DFT results

At the optB86b-vdW level, Lu3Bi2SbO6 (C2/m, #12) (remark: doubtful: it includes the strain energy of another functional's geometry) shows an enthalpy of mixing ΔH_mix from the R-3m end members LuBiO2 and LuSbO2 of 0.751 meV per atom.